Se-substituted AlSb (F-43m, 3.12% Se occupancy on the Sb site, 5.4×10²⁰ cm⁻³), ordered doping with neutral centers, lattice parameters constrained to undoped r2SCAN+rVV10 values, excluding spin-orbit coupling / LAK on r2SCAN geometries (remark: not checked against measurements; its carriers are neither clearly free nor bound; the conduction band edge is ill-defined) / change in energy on doping of the lowest level arising from the conduction band edge splitting: -0.120 eV / Bloch spectral weight of the lowest-lying level of the split CB edge: 48 % / doping-induced energy shift of the second level from the bottom of the split CB edge manifold: 0.065 eV / CB-edge spectral weight in the 2nd-lowest split level: 48 %
Sn-substituted AlSb (F-43m, 1.56% Sn occupancy on the Al site, 2.7×10²⁰ cm⁻³), ordered doping with neutral centers, lattice parameters constrained to undoped r2SCAN+rVV10 values, excluding spin-orbit coupling / LAK on r2SCAN geometries (remark: not checked against measurements) / dopant-induced shift of the lowest split conduction-band-edge level in the minority spin channel: -0.073 eV / spectral weight w of the lowest-lying sublevel of the minority-spin conduction-band edge: 58 % / energy of the second-lowest minority-spin CBM-derived level relative to the undoped CBM: 0.065 eV / spectral weight of the next-to-lowest minority-spin level formed by the splitting of the bottom of the conduction band: 39 %
Fd-3m germanium host with titanium impurities at 3.12% occupancy of the Ge site (1.4×10²¹ cm⁻³), neutral dopants on a regular lattice, r2SCAN cell of the dopant-free crystal, SOC off, L valley used for the CBM / LAK on r2SCAN geometries (remark: not checked against measurements) / change in energy on doping of the lowest level arising from the conduction band edge splitting: 0.029 eV / Bloch spectral weight of the lowest-lying level of the split CB edge: 64 % / doping-induced energy shift of the second level from the bottom of the split CB edge manifold: 0.494 eV / CB-edge spectral weight in the 2nd-lowest split level: 10 % / doping-induced shift of the third-lowest CBM sublevel: 1.417 eV / spectral weight of the third-lowest CBM-derived level: 10 %
R3m InGaZnO4 with Sb substituted for 6.25% of the Ga atoms (7.7×10²⁰ cm⁻³), Ga/Zn layer-ordered crystal, charge-neutral dopants repeated periodically, cell at the pristine-host r2SCAN lattice, dopant site 3m, spin-orbit omitted / LAK on r2SCAN geometries (remark: not checked against measurements; another form is close in energy, and other methods may prefer it; the conduction band edge is ill-defined) / change in energy on doping of the lowest level arising from the conduction band edge splitting: -0.592 eV / Bloch spectral weight of the lowest-lying level of the split CB edge: 61 % / doping-induced energy shift of the second level from the bottom of the split CB edge manifold: 0.657 eV / CB-edge spectral weight in the 2nd-lowest split level: 38 %
substitutionally doped 2H-MoS2 (P63/mmc, Cl on S, site fraction 6.25%, N_Cl = 2.3×10²¹ cm⁻³), layered bulk, q = 0 dopants in a periodic supercell, cell fixed at the host r2SCAN+rVV10 lattice, dopant site 3m, spin-orbit coupling not included / TASK on r2SCAN+rVV10 geometries (remark: not checked against measurements; another form is close in energy, and other methods may prefer it; its carriers are neither clearly free nor bound; the conduction band edge is ill-defined) / doping-induced shift of the lowest sublevel of the split conduction band edge (majority spin): -0.667 eV / lowest majority-spin CBM sublevel spectral weight: 13 % / change in energy on doping of the second-lowest component of the split majority-spin conduction band edge: -0.232 eV / spectral weight of the second-lowest component of the split conduction band edge, spin majority: 31 % / doping shift of the third-lowest level of the split conduction-band edge in the majority-spin channel: -0.105 eV / spectral weight of level 3 (third-lowest in energy) of the split conduction band edge, majority spin: 25 %
AlAs:Si (F-43m, [Si] = 1.4×10²¹ cm⁻³, 6.25% of the As sublattice), neutral dopants on a regular lattice, r2SCAN cell of the dopant-free crystal, SOC off / TASK on r2SCAN geometries (remark: not checked against measurements) / change in energy on doping of the lowest level arising from the conduction band edge splitting: 0.018 eV / Bloch spectral weight of the lowest-lying level of the split CB edge: 67 % / doping-induced energy shift of the second level from the bottom of the split CB edge manifold: 0.149 eV / CB-edge spectral weight in the 2nd-lowest split level: 33 %
Zn2SnO4 (P4122) with 12.5% Ta substitution for Zn (3.1×10²¹ cm⁻³), neutral dopant in a periodic supercell, site coordinated by 6 O, undoped r2SCAN lattice parameters, site symmetry 1, without SOC / LAK on r2SCAN geometries (remark: not checked against measurements; its carriers are neither clearly free nor bound; the conduction band edge is ill-defined) / doping-induced shift of the lowest sublevel of the split conduction band edge (majority spin): -1.135 eV / lowest majority-spin CBM sublevel spectral weight: 48 % / change in energy on doping of the second-lowest component of the split majority-spin conduction band edge: 0.674 eV / spectral weight of the second-lowest component of the split conduction band edge, spin majority: 11 % / doping shift of the third-lowest level of the split conduction-band edge in the majority-spin channel: 0.931 eV / spectral weight of level 3 (third-lowest in energy) of the split conduction band edge, majority spin: 32 %
silicon-doped P6₃mc AlN with 1.39% substitution on the aluminum sublattice (6.7×10²⁰ dopant atoms/cm³), neutral dopant array, unrelaxed cell (undoped r2SCAN lattice), site symmetry m, SOC off / DFT-r2SCAN (remark: not checked against measurements; another form is close in energy, and other methods may prefer it) / doping-induced shift of the lowest sublevel of the split conduction band edge (majority spin): -0.853 eV / lowest majority-spin CBM sublevel spectral weight: 13 % / change in energy on doping of the second-lowest component of the split majority-spin conduction band edge: 0.042 eV / spectral weight of the second-lowest component of the split conduction band edge, spin majority: 85 %
O-doped cubic BN (F-43m) with 1.56% of the N sites substituted (1.3×10²¹ cm⁻³), neutral dopants on a regular lattice, r2SCAN cell of the dopant-free crystal, SOC off / HSE06 on r2SCAN geometries (remark: not checked against measurements) / change in energy on doping of the lowest level arising from the conduction band edge splitting: -0.494 eV / Bloch spectral weight of the lowest-lying level of the split CB edge: 30 % / doping-induced energy shift of the second level from the bottom of the split CB edge manifold: 0.003 eV / CB-edge spectral weight in the 2nd-lowest split level: 67 %
ZnO (P63mc) with Bi on 2.78% of the Zn sites (1.2×10²¹ cm⁻³), periodic array of neutral dopants, at the undoped r2SCAN lattice, no spin-orbit coupling / HSE06 on r2SCAN geometries (remark: not checked against measurements) / change in energy on doping of the lowest level arising from the conduction band edge splitting: -2.385 eV / Bloch spectral weight of the lowest-lying level of the split CB edge: 19 % / doping-induced energy shift of the second level from the bottom of the split CB edge manifold: 0.222 eV / CB-edge spectral weight in the 2nd-lowest split level: 78 %
hexagonal 2H-MoSe2 (P63/mmc) with Mo sites 4.17% occupied by Re (6.7×10²⁰ dopants/cm³), neutral dopants periodically arranged in the layered bulk, cell fixed to the undoped r2SCAN+rVV10 one, spin-orbit interaction omitted / LAK on r2SCAN+rVV10 geometries (remark: not checked against measurements) / doping-induced shift of the lowest sublevel of the split conduction band edge (majority spin): -0.074 eV / lowest majority-spin CBM sublevel spectral weight: 68 % / change in energy on doping of the second-lowest component of the split majority-spin conduction band edge: 0.004 eV / spectral weight of the second-lowest component of the split conduction band edge, spin majority: 25 %
Se-substituted GaSb (F-43m, 3.12% Se occupancy on the Sb site, 5.5×10²⁰ cm⁻³), ordered doping with neutral centers, lattice parameters constrained to undoped r2SCAN+rVV10 values, excluding spin-orbit coupling / DFT-r2SCAN (remark: not checked against measurements) / change in energy on doping of the lowest level arising from the conduction band edge splitting: -0.321 eV / Bloch spectral weight of the lowest-lying level of the split CB edge: 53 % / doping-induced energy shift of the second level from the bottom of the split CB edge manifold: 0.082 eV / CB-edge spectral weight in the 2nd-lowest split level: 42 %
P-4m2 phase of Si3Ge with tellurium substituted for 1.56% of its germanium atoms (1.9×10²⁰ dopants per cm³), periodically doped ordered alloy, neutral impurities, r2SCAN cell parameters from before doping, excluding SOC / LAK on r2SCAN geometries (remark: not checked against measurements; its carriers are neither clearly free nor bound; the conduction band edge is ill-defined) / change in energy on doping of the lowest level arising from the conduction band edge splitting: -0.162 eV / Bloch spectral weight of the lowest-lying level of the split CB edge: 76 % / doping-induced energy shift of the second level from the bottom of the split CB edge manifold: 0.210 eV / CB-edge spectral weight in the 2nd-lowest split level: 17 %
c-Ge (Fd-3m) at a substitutional O doping level of 3.4×10²⁰ cm⁻³ (atomic fraction 0.781%), periodic array of neutral dopants, at the undoped r2SCAN lattice, site symmetry mm2, no spin-orbit coupling, conduction band edge taken at L / DFT-r2SCAN (remark: not checked against measurements; another form is close in energy, and other methods may prefer it; its carriers are neither clearly free nor bound) / change in energy on doping of the lowest level arising from the conduction band edge splitting: -0.096 eV / Bloch spectral weight of the lowest-lying level of the split CB edge: 21 % / doping-induced energy shift of the second level from the bottom of the split CB edge manifold: -0.024 eV / CB-edge spectral weight in the 2nd-lowest split level: 10 % / doping-induced shift of the third-lowest CBM sublevel: 0.034 eV / spectral weight of the third-lowest CBM-derived level: 25 %
As-doped diamond (Fd-3m) with [As] = 1.4×10²¹ cm⁻³ (0.781 at.% on C sites), neutral dopants on a regular lattice, r2SCAN cell of the dopant-free crystal, SOC off / TASK on r2SCAN geometries (remark: not checked against measurements) / change in energy on doping of the lowest level arising from the conduction band edge splitting: -0.192 eV / Bloch spectral weight of the lowest-lying level of the split CB edge: 53 % / doping-induced energy shift of the second level from the bottom of the split CB edge manifold: -0.056 eV / CB-edge spectral weight in the 2nd-lowest split level: 44 %
α-Ga2O3 (R-3c) with Sb on 6.25% of the Ga sites (2.6×10²¹ cm⁻³), periodic array of neutral dopants, at the undoped r2SCAN lattice, no spin-orbit coupling / HSE06 on r2SCAN geometries (remark: not checked against measurements; the conduction band edge is ill-defined) / change in energy on doping of the lowest level arising from the conduction band edge splitting: -2.124 eV / Bloch spectral weight of the lowest-lying level of the split CB edge: 38 % / doping-induced energy shift of the second level from the bottom of the split CB edge manifold: 0.699 eV / CB-edge spectral weight in the 2nd-lowest split level: 60 %
hexagonal 2H-WS2 (P63/mmc) with W sites 4.17% occupied by Ru (7.7×10²⁰ dopants/cm³), bulk vdW solid, neutral dopant array, undoped-host lattice parameters from r2SCAN+rVV10, site point group mm2, SOC off / TASK on r2SCAN+rVV10 geometries (remark: not checked against measurements; another form is close in energy, and other methods may prefer it) / change in energy on doping of the lowest level arising from the conduction band edge splitting: -0.460 eV / Bloch spectral weight of the lowest-lying level of the split CB edge: 8 % / doping-induced energy shift of the second level from the bottom of the split CB edge manifold: -0.284 eV / CB-edge spectral weight in the 2nd-lowest split level: 8 % / doping-induced shift of the third-lowest CBM sublevel: -0.027 eV / spectral weight of the third-lowest CBM-derived level: 39 %
O-substituted AlAs (F-43m, 3.12% O occupancy on the As site, 6.8×10²⁰ cm⁻³), neutral dopants in a periodic supercell, lattice constants fixed at the undoped r2SCAN values, 3m site symmetry, without SOC / TASK on r2SCAN geometries (remark: not checked against measurements) / dopant-induced shift of the lowest split conduction-band-edge level in the minority spin channel: -0.266 eV / spectral weight w of the lowest-lying sublevel of the minority-spin conduction-band edge: 16 % / energy of the second-lowest minority-spin CBM-derived level relative to the undoped CBM: 0.031 eV / spectral weight of the next-to-lowest minority-spin level formed by the splitting of the bottom of the conduction band: 65 % / energy shift with doping of the third-lowest level split from the conduction band edge (minority spin): 0.344 eV / third-lowest split CB-edge level spectral weight, minority spin: 16 %
R3m InGaZnO4 with 11.1% of the Zn atoms replaced by As (1.4×10²¹ cm⁻³), layer-segregated Ga–Zn crystal, periodic neutral dopants, host r2SCAN lattice, Wyckoff site symmetry 1, SOC off / DFT-r2SCAN (remark: not checked against measurements; another form is close in energy, and other methods may prefer it) / change in energy on doping of the lowest level arising from the conduction band edge splitting: -1.154 eV / Bloch spectral weight of the lowest-lying level of the split CB edge: 23 % / doping-induced energy shift of the second level from the bottom of the split CB edge manifold: 0.271 eV / CB-edge spectral weight in the 2nd-lowest split level: 73 %
diamond (Fd-3m) with Sb on 0.781% of the C sites (1.4×10²¹ cm⁻³), periodic array of neutral dopants, at the undoped r2SCAN lattice, no spin-orbit coupling / LAK on r2SCAN geometries (remark: not checked against measurements) / change in energy on doping of the lowest level arising from the conduction band edge splitting: -0.186 eV / Bloch spectral weight of the lowest-lying level of the split CB edge: 52 % / doping-induced energy shift of the second level from the bottom of the split CB edge manifold: -0.039 eV / CB-edge spectral weight in the 2nd-lowest split level: 44 %
BAs (F-43m) with O on 1.56% of the As sites (5.7×10²⁰ cm⁻³), periodic array of neutral dopants, at the undoped r2SCAN lattice, site symmetry mm2, no spin-orbit coupling / LAK on r2SCAN geometries (remark: not checked against measurements; another form is close in energy, and other methods may prefer it; the conduction band edge is ill-defined) / dopant-induced shift of the lowest split conduction-band-edge level in the minority spin channel: -0.259 eV / spectral weight w of the lowest-lying sublevel of the minority-spin conduction-band edge: 25 % / energy of the second-lowest minority-spin CBM-derived level relative to the undoped CBM: 0.042 eV / spectral weight of the next-to-lowest minority-spin level formed by the splitting of the bottom of the conduction band: 30 % / energy shift with doping of the third-lowest level split from the conduction band edge (minority spin): 0.206 eV / third-lowest split CB-edge level spectral weight, minority spin: 41 %
InAs:Cl (F-43m, [Cl] = 1.1×10²¹ cm⁻³, 6.25% of the As sublattice), periodic array of neutral dopants, at the undoped r2SCAN+rVV10 lattice, site symmetry mm2, no spin-orbit coupling / HSE06 on r2SCAN geometries (remark: not checked against measurements; the host is distorted throughout the cell; the conduction band edge is ill-defined) / change in energy on doping of the lowest level arising from the conduction band edge splitting: -1.003 eV / Bloch spectral weight of the lowest-lying level of the split CB edge: 21 % / doping-induced energy shift of the second level from the bottom of the split CB edge manifold: 0.497 eV / CB-edge spectral weight in the 2nd-lowest split level: 55 %
hexagonal 2H-WSe2 (P63/mmc) with W sites 4.17% occupied by Hf (6.7×10²⁰ dopants/cm³), neutral dopants periodically arranged in the layered bulk, cell fixed to the undoped r2SCAN+rVV10 one, spin-orbit interaction omitted / TASK on r2SCAN+rVV10 geometries (remark: not checked against measurements; its carriers are neither clearly free nor bound) / change in energy on doping of the lowest level arising from the conduction band edge splitting: -0.021 eV / Bloch spectral weight of the lowest-lying level of the split CB edge: 33 % / doping-induced energy shift of the second level from the bottom of the split CB edge manifold: 0.076 eV / CB-edge spectral weight in the 2nd-lowest split level: 61 %
substitutionally doped 2H-MoTe2 (P63/mmc, V on Mo, site fraction 12.5%, N_V = 1.6×10²¹ cm⁻³), neutral dopants periodically arranged in the layered bulk, cell fixed to the undoped r2SCAN+rVV10 one, spin-orbit interaction omitted / TASK on r2SCAN+rVV10 geometries (remark: not checked against measurements; its carriers are neither clearly free nor bound) / dopant-induced shift of the lowest split conduction-band-edge level in the minority spin channel: 0.093 eV / spectral weight w of the lowest-lying sublevel of the minority-spin conduction-band edge: 78 % / energy of the second-lowest minority-spin CBM-derived level relative to the undoped CBM: 0.370 eV / spectral weight of the next-to-lowest minority-spin level formed by the splitting of the bottom of the conduction band: 7 %